Computed values

* rhombohedral ZrVCN [R-3m], Ti incorporated on the vanadium sublattice, 1 in every 8 substituted: vdW-DF3-opt2 DOS within ~0.4 eV of E_F 0.434 states/eV per atom
* NbRu2In [Fm-3m]: hybrid DFT (HSE06) computed VBM–CBM gap 0.2 eV
* orthorhombic Na2RbP [Pmmn]: HSE12s cell volume per atom 30 Å3/atom
* triclinic CuCa4 [P-1], neutral missing Ca atom (10-fold site), supercell of 30 atoms, under copper-rich conditions: DFT-PBEsol (remark: doubtful: a label or description may not fit the structure that was computed) formation energy E_f 0.7 eV
* trigonal TeP2O6F2 [P-3]: r2SCAN+D3(BJ) conduction-band effective mass 1.18 m_e
* tetragonal V3Ti [P4/nmm]: r2SCAN+rVV10 DOS within ~0.2 eV of E_F 1.635 states/eV per atom
* A15 PdV3: DFT (r2SCAN) DOS within ~0.4 eV of E_F 1.260 states/eV per atom
* orthorhombic GdSr2O4 [Pbam], (100) facet, film thickness 6.1 Å: DFT (r2SCAN) CBM depth below vacuum 4.8 eV